Simulation summary

Within mBJ, KAlTe2 (space group P42/m, #84) ((001) in-plane biaxial strain of +3%) is found to have a hole mass (harmonic mean over directions) of 1.287 m_e.